GFN1-xTB (tight binding) gives rhombohedral B$_2$NP [R3m] (-1.6% equibiaxial strain in (0001)) a strain energy of 7.071 meV atom⁻¹ and a ⟨σ$_∥$⟩ (tension positive) of -8.186 GPa. PBE+D3 predicts that hexagonal RbC$_8$ [P6/mmm] (+1% equibiaxial strain in (0001)) (remark: doubtful) has a strain energy of 5.280 meV atom⁻¹. rev-vdW-DF2 gives trigonal Ge$_3$Br$_2$I$_4$ [P$\bar{3}$m1] (+2% equibiaxial strain in (0001)) a strain energy of 3.592 meV atom⁻¹ and a ⟨σ$_∥$⟩ (tension positive) of 0.856 GPa. GFN1-xTB (tight binding) predicts that LiPt7 [Fm-3m] (+0.8% uniaxial strain along [110]) has a strain energy of 0.431 meV atom⁻¹ and a uniaxial stress (tension positive) of 0.797 GPa. DFT-PBEsol gives orthorhombic Zn$_4$SSe$_2$Te [Pmm2] (ε_[100] = -2%, uniaxial) a strain energy of 2.466 meV atom⁻¹ and a uniaxial stress (tension positive) of -1.633 GPa. PET-MAD-S 1.6 (machine-learned potential) gives a free-standing 2D crystal of PbSn$_3$O$_4$ (uniaxial strain of +0.8% in the sheet plane, transverse to the shortest primitive vector) a strain energy of 0.544 meV atom⁻¹ and a uniaxial stress (tension positive) of 0.619 N/m. PBE+D3(BJ) gives trigonal PtSnS$_3$Se [P3m1] (-2.4% equibiaxial strain in (0001)) a strain energy of 14.20 meV atom⁻¹ and a ⟨σ$_∥$⟩ (tension positive) of -4.576 GPa. DFT-r2SCAN predicts that MgTiO3 [C2/m] (+4.5% biaxial strain in the (001) plane) has a strain energy of 29.66 meV atom⁻¹ and a ⟨σ$_∥$⟩ (tension positive) of 7.362 GPa. SevenNet-l3i5 (machine-learned potential) predicts that hexagonal Pd$_{10}$YNa [P6/mmm] (ε_[0001] = +0.8%, uniaxial) has a strain energy of 0.662 meV atom⁻¹ and a uniaxial stress (tension positive) of 1.440 GPa. DFT (LDA) predicts that tetragonal SnCSi$_6$ [P$\bar{4}$2m] (under uniaxial strain of +2.25% in the [001] direction, other dimensions fixed) has a strain energy of 4.226 meV atom⁻¹ and a uniaxial stress (tension positive) of 3.238 GPa. MACE-MPA-0 (machine-learned potential) predicts that Ir2PtCuAl8 [C222] (+1.2% uniaxial strain along [001]) has a strain energy of 1.286 meV atom⁻¹ and a uniaxial stress (tension positive) of 2.191 GPa. CHGNet 0.3.0 (machine-learned potential) gives monoclinic ZrHfO$_4$ [P2$_1$/c] (-1.5% equibiaxial strain in (001)) a strain energy of 5.000 meV atom⁻¹ and a ⟨σ$_∥$⟩ (tension positive) of -4.021 GPa. DFT (LDA) gives tetragonal Bi$_2$O$_2$Se [I4/mmm] (ε_[001] = +4.5%, uniaxial) a strain energy of 11.74 meV atom⁻¹ and a uniaxial stress (tension positive) of 4.731 GPa. PBEsol+D3(BJ) predicts that zinc blende ZnS [F$\bar{4}$3m] (-1.5% equibiaxial strain in (110)) has a strain energy of 4.127 meV atom⁻¹ and a ⟨σ$_∥$⟩ (tension positive) of -2.175 GPa. non-SCC DFTB (tight binding) predicts that hexagonal SiO$_2$ [P6$_3$22] (+2.4% equibiaxial strain in (10$\bar{1}$0)) has a strain energy of 10.03 meV atom⁻¹ and a ⟨σ$_∥$⟩ (tension positive) of 4.454 GPa. PET-OMat-S+D3(BJ) (machine-learned potential) gives orthorhombic AsSI [Pnma] (ε$_{biax}$ = +2% in the (001) plane, all other strains zero) a strain energy of 3.459 meV atom⁻¹ and a ⟨σ$_∥$⟩ (tension positive) of 0.992 GPa. SevenNet-l3i5 (machine-learned potential) predicts that rhombohedral FeBiLaScO$_6$ [R3] (ε_[0001] = -1.5%, uniaxial) (remark: not the ground state) has a strain energy of 0.958 meV atom⁻¹ and a uniaxial stress (tension positive) of -1.563 GPa. SevenNet-l3i5 (machine-learned potential) gives AuAg3In [R3m] (+0.75% biaxial strain in the (0001) plane) a strain energy of 0.524 meV atom⁻¹ and a ⟨σ$_∥$⟩ (tension positive) of 0.582 GPa. rigid-ion Morse (force field) predicts that trigonal Ti$_3$SrBa$_2$O$_9$ [P3m1] (-0.75% equibiaxial strain in (001)) (remark: doubtful) has a strain energy of 1.765 meV atom⁻¹ and a ⟨σ$_∥$⟩ (tension positive) of -2.989 GPa. DFT-PBEsol predicts that rhombohedral Ga$_7$Te$_{10}$ [R32] (under uniaxial strain of +2.4% in the [1$\bar{1}$00] direction, other dimensions fixed) has a strain energy of 1.623 meV atom⁻¹ and a uniaxial stress (tension positive) of 0.823 GPa. GFN1-xTB (tight binding) predicts that h-BN [P6$_3$/mmc] (ε_[11$\bar{2}$0] = -2.4%, uniaxial) has a strain energy of 13.32 meV atom⁻¹ and a uniaxial stress (tension positive) of -19.55 GPa. DFT-PBEsol gives tetragonal NiCoSi$_4$ [P4/mmm] (ε$_{biax}$ = +3% in the (001) plane, all other strains zero) (remark: doubtful) a strain energy of 24.88 meV atom⁻¹. DFT-PBEsol predicts that marcasite-type FeP$_2$ (+4.5% equibiaxial strain in (001)) (remark: doubtful) has a strain energy of 74.01 meV atom⁻¹. DFT-PBEsol gives GeSi2O6 [C222] (-2.25% biaxial strain in the (001) plane, other dimensions held) a strain energy of 12.23 meV atom⁻¹ and a ⟨σ$_∥$⟩ (tension positive) of -5.725 GPa. MACE-MPA-0 (machine-learned potential) gives monoclinic ZnMgO$_2$ [C2] (under uniaxial strain of +1.5% in the [010] direction, other dimensions fixed) a strain energy of 1.278 meV atom⁻¹ and a uniaxial stress (tension positive) of 2.207 GPa. PBEsol+D3(BJ) gives 2H-SiC [P6$_3$mc] (-0.75% equibiaxial strain in (10$\bar{1}$0)) a strain energy of 2.408 meV atom⁻¹ and a ⟨σ$_∥$⟩ (tension positive) of -4.347 GPa. rev-vdW-DF2 gives PdSeS [Pca21] (+3% uniaxial strain along [010]) a strain energy of 0.700 meV atom⁻¹ and a uniaxial stress (tension positive) of 0.350 GPa. MACE-MPA-0 (machine-learned potential) gives tetragonal Sn$_2$Si$_3$Ge$_5$ [I$\bar{4}$m2] (-1.2% equibiaxial strain in (001)) a strain energy of 1.749 meV atom⁻¹ and a ⟨σ$_∥$⟩ (tension positive) of -0.969 GPa. Stillinger-Weber (force field) gives trigonal Cd$_3$HgS$_2$Se$_2$ [P3m1] (+3% equibiaxial strain in (0001)) a strain energy of 16.93 meV atom⁻¹ and a ⟨σ$_∥$⟩ (tension positive) of 3.318 GPa. rev-vdW-DF2 gives BaPbSn2O6 [Amm2] (+0.8% biaxial strain in the (001) plane) a strain energy of 1.400 meV atom⁻¹ and a ⟨σ$_∥$⟩ (tension positive) of 2.216 GPa. PET-OMAD-S (machine-learned potential) gives rutile TiO$_2$ (ε_[001] = +1%, uniaxial) a strain energy of 1.107 meV atom⁻¹ and a uniaxial stress (tension positive) of 3.509 GPa. rigid-ion Morse (force field) predicts that monoclinic Sn$_3$GeO$_8$ [C2/m] (ε_[100] = -4.5%, uniaxial) has a strain energy of 14.70 meV atom⁻¹ and a uniaxial stress (tension positive) of -9.073 GPa.